1. Hf3TlC2 (P63/mmc): DFT-PBEsol E$_{form}$ -0.8 eV atom⁻¹
2. Hg$_2$In$_4$O$_2$SeS$_4$Cl$_2$ (#6): r²SCAN+rVV10 E$_{form}$ -1.0 eV atom⁻¹
3. ScSbO$_3$ (#148): vdW-DF-cx E$_{form}$ -2.5 eV atom⁻¹
4. Ba$_2$PbSbO$_6$ (#12): DFT-r2SCAN E$_{form}$ -2.2 eV atom⁻¹
5. TiGe$_3$ (#221): DFT-PBEsol E$_{form}$ -0.1 eV atom⁻¹
6. NaGdTaNbO$_7$ (#74): DFT-r2SCAN E$_{form}$ -3.1 eV atom⁻¹
7. Al$_3$B (#164): DFT-r2SCAN E$_{form}$ 0.0 eV atom⁻¹
8. RbKTa$_2$O$_6$ (#160): DFT-r2SCAN E$_{form}$ -2.9 eV atom⁻¹
9. SrGe$_2$O$_5$ (#55): DFT-r2SCAN E$_{form}$ -2.2 eV atom⁻¹
10. Zr$_4$Nb$_3$Pb (#229): DFT-r2SCAN E$_{form}$ 0.0 eV atom⁻¹
11. Cs$_3$Ge (#5): DFT-r2SCAN E$_{form}$ -0.1 eV atom⁻¹
12. GaAlSe$_3$ (#8): r²SCAN+rVV10 E$_{form}$ -0.8 eV atom⁻¹
13. 6H-gallium(III) nitride: DFT-r2SCAN E$_{form}$ -0.6 eV atom⁻¹
14. Na$_3$IrB (#1): DFT-r2SCAN E$_{form}$ -0.1 eV atom⁻¹
15. Ga5O3(BO3)3 (R-3c): DFT-HSE06 E$_{form}$ -2.1 eV atom⁻¹
16. Cu$_4$CdZnSn$_2$S$_8$ (#111): DFT-r2SCAN E$_{form}$ -0.5 eV atom⁻¹
17. CaLaH$_5$ (#123): DFT-PBEsol E$_{form}$ -0.6 eV atom⁻¹
18. beta-MnTe$_2$O$_5$: r²SCAN+U E$_{form}$ -1.4 eV atom⁻¹
19. Y$_5$Bi$_2$O$_6$F$_9$ (#5): DFT-r2SCAN E$_{form}$ -3.6 eV atom⁻¹
20. Na$_7$CN$_2$ (#123): DFT-r2SCAN E$_{form}$ -0.2 eV atom⁻¹
21. Y$_3$CO (#12): DFT-r2SCAN E$_{form}$ -1.5 eV atom⁻¹
22. Ca$_2$MgAs$_2$ (#36): DFT-HSE06 E$_{form}$ -1.2 eV atom⁻¹
23. Ti$_2$SeS$_3$ (#164): DFT-r2SCAN E$_{form}$ -1.4 eV atom⁻¹
24. CdIn$_7$Ga$_2$ON$_9$ (#26): DFT-r2SCAN E$_{form}$ -0.3 eV atom⁻¹
25. TlPb$_2$BiSe$_4$ (#166): HSE06+D3 E$_{form}$ -0.5 eV atom⁻¹
26. Li$_7$I$_8$ (#8): r²SCAN+D4 E$_{form}$ -1.3 eV atom⁻¹
27. CsCuPTeSe$_2$ (#14): DFT-r2SCAN E$_{form}$ -0.6 eV atom⁻¹
28. tetragonal barium tungstate: r²SCANh E$_{form}$ -2.9 eV atom⁻¹ [measured: formation enthalpy -407.7 kcal/mol (298 K)]
29. alpha-cesium monoantimonide (#19): DFT-r2SCAN E$_{form}$ -0.6 eV atom⁻¹
30. BaPdCu (#47), no spin: r²SCAN+rVV10 E$_{form}$ -0.3 eV atom⁻¹
31. silver tantalate (AgTaO$_3$) (#167): r²SCANh E$_{form}$ -2.3 eV atom⁻¹
32. Be$_2$PH (#26): r²SCAN+rVV10 E$_{form}$ -0.2 eV atom⁻¹